Formula  Symmetry  Case  Theory  Remark  Result
θ-TaN(0001)-Ta termination, clean  -  etch step XeF2(g) → F (on 3 Ta) + XeF (near the surface, with no covalent bond to it) (XeF2 breaking its Xe-F bond), 0.89 nm² cell  RPBE//r2SCAN+rVV10  not checked against measurements; its electronic state is in doubt; the surface is metastable, as it has a lower form  reaction energy (from the separated reactants to the product) -3.60 eV
Ir substituting for one Al atom at a depth of 2.9 Å in Al-terminated NiAl(100)  -  -  BEEF-vdW on rescaled rev-vdW-DF2 geometries  the same calculation in rev-vdW-DF2 missed its lab check on pure metals; the clean slab may be magnetic  substitution energy (Ir taken from solid Ir, Al returned to solid Al) 0.74 eV
5-atom rhenium cluster supported on clean CoSi₂(111) with Si-Co-Si trilayer termination  -  lowest form found, unreacted with the surface  r2SCAN+rVV10  this method missed its lab check; rests on an intact structure that is metastable against reacting with the surface; the flat form isn't level  binding energy per atom against isolated adatoms (positive if bound) -0.86 eV; energy per atom relative to the bulk metal 1.34 eV; binding energy per atom against free atoms (positive if bound) 6.62 eV; energy to split into adsorbed clusters of 3 and 2 atoms 2.84 eV
cubic Ga₃AlP₄  P4̄3m  Sr incorporated on the Ga sublattice, an ordered alloy  r2SCAN with HSE06 band edges  such peaks were too low in GaN; this method missed its lab check on levels  emission peak if radiative (electron capture at charge 0) 1.34 eV
a-In₂O₃  -  In atom (bonded to 6 O; 3.95 Å from the defect) at an O vacancy (charge 0; the missing O was bonded to 4 In; nearest metals In at 1.9 Å, In at 2.1 Å, In at 2.3 Å, In at 2.8 Å and In at 3.9 Å)  LAK on r2SCAN geometries  such values missed their lab check, which had only other elements; a learned potential made the glass; the structure isn't a minimum in HSE06; it may ionize in a larger cell  quadrupole coupling C_Q of ¹¹⁵In -148 MHz
amorphous In-Ga-Zn oxide (In:Ga:Zn = 1:3:2)  -  O atom (bonded to 2 In and 1 Ga at 1.78 to 2.13 Å), defect-free, quenched sample 8  HSE06 on r2SCAN geometries  such values missed their lab check; a learned potential made the glass  quadrupole coupling C_Q of ¹⁷O 5.97 MHz
H₃O⁺-assisted cleavage of the Si–N bond of Si(NH₂)F₂-N(SiH₃)₂ (a Si3N4 model cluster) by H₃PO₄ in water  -  3 further explicit waters, etchant at 1 mol/L, its parts already together, associative path  ωB97M-V/SMD//B3LYP-D4  this method missed its lab check  Gibbs energy of the fourth intermediate relative to the separated reactants (adduct, 25 °C) -52.6 kJ/mol; Gibbs energy of the fifth transition state relative to the separated reactants (Si-N breaks, 25 °C) -20.2 kJ/mol; Gibbs energy of the product complex relative to the separated reactants (25 °C) -58.2 kJ/mol
H-containing amorphous SiBCN (8 at.% H, simulated as Si₂₈B₂₄N₅₄C₈H₁₀)  -  reaction B-C + HBr → B-Br + H-C of one molecule with one B-C bond, at one 1.72 Å bond picked for a low transition state, with the attacked B bonded to 1 N and 2 C, and the leaving C to 4 B at angles of 87°, 109° and 119° to the bond, in the product  r2SCAN+rVV10  the glass is a bond-switching model; the molecule splits at another bond first  Bader charge of the attacked B 1.96 e; Bader charge of the leaving C -1.99 e; Bader charge of the molecule's Br -0.56 e; Bader charge of the transferred H 0.02 e
Bi on Ru's site in amorphous Ru50Ti50  -  mean over sites  PBEsol on r2SCAN geometries  not checked against measurements; a learned potential made the glass; sites were chosen for an easy hop of the host's atom  binding energy to a neighbouring Ru vacancy (positive if they attract) 0.66 eV
tetragonal HfSiO₄  I4₁/amd  Co incorporated on the Hf sublattice, charge -3, spin 1, about C2v symmetry  HSE06  -  net spin on all the Co atoms 1.96 electrons; net spin on all the Hf atoms -0.01 electrons; net spin on all the O atoms 0.06 electrons; net spin on all the Si atoms 0.00 electrons
bare Mo(110) surface  -  band of the antisymmetric C-H stretch of CH3 bonded to C (4 modes per cell) at the reacting site after the step Ru(dmbd)(CO)3 → Ru(dmbd)(CO)2* + CO* (dmbd = 2,3-dimethylbutadiene), 1.1 nm² cell  PBEsol  the product may have lower forms  mean length of the stretching bonds 1.104 Å
non-crystalline In-Zn oxide of metal composition In:Zn = 1:3  -  O atom (bonded to 4 Zn; 3.52 Å from the defect) at an O vacancy (charge +2; the missing O was bonded to 1 In and 3 Zn; nearest metals Zn at 2.2 Å, Zn at 2.2 Å, In at 2.6 Å, Zn at 2.6 Å and Zn at 3.5 Å)  r²SCAN  not checked against measurements; a learned potential made the glass; without the cell's charged background, about 0.2 eV higher per unit of positive charge; with the core hole its sign may differ  initial-state O 1s binding-energy shift (relative to its element's mean in the defect-free film) 0.11 eV; initial-state O 1s binding-energy shift (relative to the same atom without the defect) 0.21 eV
Si/Ce co-substituted Pca2₁ HfO₂ (Si on 3.12% of cation sites, Ce on 3.12% of cation sites)  -  stress-free, one quasi-random Hf30SiCeO64 cell, uniform polarization reversal through the tetragonal structure  r2SCAN+rVV10  the tetragonal structure is distorted  volume per cation site (at the transition state) 33.51 Å³; computed band gap (at the transition state) 2.4 eV
W(110), with half a layer of O in threefold hollows (2×1)  -  Cl atom (in Cl3Ti; bonded to Ti) of the adsorbed product of the step TiCl4 → TiCl3* + Cl*, coverage 0.88 per nm²  RPBE ΔSCF on r2SCAN+rVV10 geometries  not checked against measurements; the product may have lower forms  core-level Cl 2p3/2 binding-energy shift (relative to Cl bonded to Ti in gaseous TiCl4, after adding the adsorbate-free surface's work function) -2.74 eV
hydroxylated monoclinic ZrO2(-111), with 4.5 bridging OH per nm²  -  intact adsorbed SiF4, coverage 0.75 per nm²  r2SCAN on r2SCAN+rVV10 geometries  a bond of the surface opens  shift of the vacuum level by the adsorbate (relative to the adsorbate-free surface) 0.85 eV
non-crystalline Ga-Zn oxide of metal composition Ga:Zn = 2:1  -  H atom (neighbours Ga at 1.52 Å (which has 3 O); nearest O at 2.58 and 2.83 Å; H at 2.05 Å) at an O vacancy holding two H (charge 0; as two H on metals; the missing O was bonded to 3 Ga; nearest metals Ga at 1.8 Å, Ga at 2.1 Å, Ga at 2.2 Å, Zn at 3.4 Å and Ga at 3.5 Å)  HSE06 on r2SCAN geometries  such values missed their lab check, which had only other elements; a learned potential made the glass  quadrupole coupling C_Q of ²H 0.085 MHz; field-gradient asymmetry η 0.05
amorphous SiOₓ (x = 1.5) containing one interstitial Ni atom  -  charge 0, mean over cells  HSE06 on r2SCAN geometries  not checked against measurements; the glass is a bond-switching model; an electronic state is unsure  barrier to migrate 10 Å from its lowest site 1.66 eV
bare Al(111) surface  -  band of the Al-C stretch of C bonded to Al and O (one mode per cell) at the reacting site after the step Mo(CO)6 → Mo(CO)5* + CO*, 1.1 nm² cell  r2SCAN+rVV10  such values missed their lab check in r2SCAN+rVV10; the product may have lower forms  harmonic wavenumber 397 cm-1
In substituting for Al near the a-Al₂O₃/a-InGa₃Zn₂O₈ interface  -  0.0 Å into the amorphous InGa3Zn2O8 from interface 2, at a site bonded to 4 O, Fermi level at the VBM of amorphous InGa3Zn2O8, against tetragonal In and fcc Al  HSE06  one site in one model; not converged with the cell's size; a hybrid's energy for a metal is a doubtful reference; not checked against measurements  formation energy (charge +2) 2.11 eV
H-terminated Ge(100)-(2×1), one H per dimer atom, after substituting Cl for 4.7 H per nm²  -  1.28 nm² cell  HSE06//r2SCAN+rVV10  r2SCAN+rVV10 missed its lab check on level shifts  shift of the vacuum level from the unmodified surface (against the potential deep in the slab) 1.41 eV
reaction N₂H₄* + F* → NH₂NH* + HF* on the Hf/N-terminated HfN(100) surface  -  -  harmonic transition-state theory on r2SCAN+rVV10//rev-vdW-DF2  the same calculation in rev-vdW-DF2 missed its lab check on barriers; freeing the products takes more than this barrier; a lower minimum lies just before the saddle; probably too high; no saddle, and the path may rise further; a reactant or product has no intact minimum  log10 of the forward rate constant in s⁻¹ (200 °C, per site at unit coverages) -1.3; log10 of the forward rate constant in s⁻¹ (300 °C, per site at unit coverages) 1.4; log10 of the forward rate constant in s⁻¹ (400 °C, per site at unit coverages) 3.3
diamond cubic Si  -  defect pair of substitutional N and Ni in an interstitial position, net spin 1 μB at charge 0 and 0 μB at charge -1  HISS  -  mass-weighted displacement ΔQ between the charge states (0/-1) 1.66 amu^½ Å; largest displacement of an atom between the charge states (0/-1) 0.11 Å
the reaction SiH2I2* → SiHI2* + H* on Co/Si-terminated CoSi(100) precovered with 5.1 I per nm²  -  1.17 nm² cell  optB88-vdW//rev-vdW-DF2  the same calculation in rev-vdW-DF2 missed its lab check on clean surfaces' barriers; the layer rearranges into a higher form than its reference, and a lower one may exist; the search may have missed a lower arrangement of the layer; any barrier to entering the layer is left out  energy of the transition state relative to the gas-phase reactant 0.09 eV
reaction Pt(CH3)2(CO)2* → Pt(CH3)(CO)2* + CH3* on Si-terminated PtSi(011) (axes b < a < c) precovered with 15.8 Si per nm²  -  1.58 nm² cell  harmonic transition-state theory on optB88-vdW//rev-vdW-DF2  the same calculation in rev-vdW-DF2 missed its lab check on clean surfaces' barriers; the barrier may be too high, as the path starts above the reactants' lowest state; the surface itself rearranges; the search may have missed a lower arrangement of the layer; may be too fast, as any rise to the separated fragments isn't counted  log10 of the reaction probability per collision from the gas (300 °C) -0.5
Ge-O acid hydrolysis of Ge(OH)₃-OH by H₃O⁺(aq)  -  3 further explicit waters, etchant at 1 mol/L, associative path  LC-ωPBE-D3(BJ)/SMD//B3LYP-D4  this method missed its lab check; probably too high, as the hydronium must stay beside the bond  Gibbs energy of the reactant complex relative to the separated reactants (25 °C) 31.2 kJ/mol; Gibbs energy of the first transition state relative to the separated reactants (Ge-O forms and H transfer, 25 °C) 50.8 kJ/mol; Gibbs energy of the intermediate relative to the separated reactants (adduct, 25 °C) 49.5 kJ/mol; Gibbs energy of the second transition state relative to the separated reactants (Ge-O breaks and H transfer, 25 °C) 50.9 kJ/mol; Gibbs energy of the product complex relative to the separated reactants (25 °C) 29.2 kJ/mol
bare In0.5Ga0.5As(110)  -  surface Ga atom (bonded to 3 As, and to O of the adsorbate; 0.5 Å below the adsorbate-free surface's top heavy atom) beside intact adsorbed hexafluoroacetylacetone (enol), coverage 0.69 per nm²  r2SCAN ΔSCF on r2SCAN+rVV10 geometries  its lab check passed, but had no case like this; the alloy is an ordered stand-in  core-level Ga 2p3/2 binding-energy shift (relative to the substrate's own line) -0.21 eV; initial-state part of the Ga 2p3/2 shift (relative to the substrate's own line) -0.54 eV; final-state (screening) part of the Ga 2p3/2 shift (relative to the substrate's own line) 0.33 eV
I/WSi₂(112) (tetragonal, Si termination, F precoverage 14.5 nm⁻²)  -  1.24 nm² cell  r2SCAN+rVV10//rev-vdW-DF2  the same calculation in rev-vdW-DF2 missed its lab check on clean surfaces; the surface itself rearranges; the layer rearranges into a higher form than its reference, and a lower one may exist; an adsorbed state may be short-lived; the layer has a lower arrangement that the search missed; may include a further rebuilding of the surface  adsorption energy (negative if bound) -2.03 eV; change in adsorption energy from the clean surface (positive if weaker) 0.82 eV
a-ZrF₄  -  reaction ZrI* + F* + HI(g) → ZrI2* + HF(g) at a top Zr atom (originally bonded to 6 F), 1.39 nm² cell  r2SCAN+rVV10  not checked against measurements; one site of one small amorphous model  reaction energy of the ligand's uptake 0.75 eV
B1 MgO  -  defect pair of N incorporated on the O sublattice and Sc incorporated on the Mg sublattice, in its lowest form at each charge  HSE06  the pair may not be bound; the supercell may bias an open shell's anisotropy; not checked against measurements  lowest principal value of the elastic dipole (positive if it expands the crystal) (charge +2, Fermi level at the valence band top) 10.8 eV; middle principal value of the elastic dipole (positive if it expands the crystal) (charge +2, Fermi level at the valence band top) 11.3 eV; highest principal value of the elastic dipole (positive if it expands the crystal) (charge +2, Fermi level at the valence band top) 11.3 eV
3C-SiC (F-43m) with Mg on 3.12% of the C sites (1.5×10²¹ cm⁻³)  -  periodic array of neutral dopants, at the undoped r2SCAN lattice, site symmetry 3m, no spin-orbit coupling  TASK on r2SCAN geometries  not checked against measurements; another form is close in energy, and other methods may prefer it  computed mean energy of the impurity band in the gap (above the valence band edge) 1.53 eV; computed bottom of the impurity band in the gap (above the valence band edge) 1.27 eV; computed top of the impurity band in the gap (above the valence band edge) 1.75 eV; filling of the impurity band in the gap 100 %; share on Mg of the impurity band in the gap 4 %; share on Mg's neighbors of the impurity band in the gap 40 %
non-crystalline In-Zn oxide of metal composition In:Zn = 1:2  -  O atom (bonded to 1 In and 2 Zn; to 2 In and 2 Zn without the defect; 3.81 Å from the defect) at an O vacancy holding one H (charge +1; as H on metal; the missing O was bonded to 2 In and 1 Zn; nearest metals Zn at 1.8 Å, In at 2.0 Å, In at 2.3 Å, In at 3.2 Å and Zn at 3.5 Å)  r²SCAN  not checked against measurements; a learned potential made the glass; without the cell's charged background, about 0.2 eV higher per unit of positive charge; with the core hole its sign may differ  initial-state O 1s binding-energy shift (relative to its element's mean in the defect-free film) -0.09 eV; initial-state O 1s binding-energy shift (relative to the same atom without the defect) -0.20 eV
m-HfO₂  -  defect pair of Sn incorporated on the Hf sublattice and Ta incorporated on the Hf sublattice, net spin 0 μB at charge +1 and 1 μB at charge 0, in a metastable form at charge 0  r²SCAN  one charge is never the lowest (negative U); the host also self-traps holes; such energies were too low in their lab check  vertical emission energy if radiative (hole capture at charge 0) 2.62 eV; vertical photoionization energy (hole release from charge +1) 4.47 eV